Q: What does DFT (r2SCAN) give for Sr3As2O6 (R-3m)?
A: The energy of formation is -2.4 eV/atom.

As measured, GeS (Pnma) has a formation enthalpy of -69 kJ/mol, or -0.358 eV/atom (orthorhombic).
Task: estimate the DFT (r2SCAN) result for orthorhombic GeS (Pnma).
Answer: energy of formation -0.2 eV/atom